r2SCAN+rVV10 gives the (001) surface plane of strontium disilicide (space group #62) a surface formation energy of 0.66 J m-2.

r2SCANh predicts that AgSbTe (space group Pnma) has an E_form of -0.09 eV/atom.